Calculated properties

the transition state of the gas-phase ligand metathesis of AlH(CH3)Cl with SiH4 yielding AlH2Cl and SiH3CH3 (singlet path) was studied in ωB97X-D3(BJ), where its absolute frequency of the imaginary mode equals 399 cm^-1, its r(Al–Si) for the extra bond linking the two reactants equals 2.59 Å, its Mayer bond order for the additional inter-reactant Al-Si bond equals 0.34 and its Hirshfeld partial charge summed over the first reactant's atoms equals -0.01 e.